Crystal, Case, Method, r(Ga-C) [angstrom], Height above the topmost non-hydrogen atom of the adsorbate-free surface [angstrom]
Ru(0001) with 1 ML of H in fcc sites, "Ga atom (in a molecule with no bond to the surface; bonded to 3 C) of intact adsorbed GaEt3, surface coverage 0.99 nm⁻²", r²SCAN+rVV10, 1.98, 3.7